First-principles data

PBEsol gives c-BN (+2% biaxial strain in the (001) plane) a Poisson's ratio from the Hill-averaged bulk and shear moduli of 0.106, a polycrystalline longitudinal sound velocity of 15.66 km s⁻¹, an isotropic aggregate VS of 10.39 km s⁻¹ and a Debye temperature from elastic constants of 1858 K. Experimentally, unstrained BN (cubic, F-43m) has a Poisson's ratio of 0.15. Experimentally, unstrained BN (cubic, zinc blende, F-43m) has a Debye temperature of 1730 K. Experimentally, unstrained BN (zinc blende, F-43m) has a transverse speed of sound of 10780 m/s (average calculated from measured elastic moduli). Experimentally, unstrained BN (zincblende, F-43m) has a longitudinal speed of sound of 16420 m/s (orientational average, from measured elastic moduli). PBE gives cubic Nb₃Sn (+1.5% biaxial strain in the (001) plane) a calculated bandgap of 0.00 eV. Experimentally, unstrained Nb3Sn (A15, Pm-3n) has a band gap of 0 eV (a metal, no gap).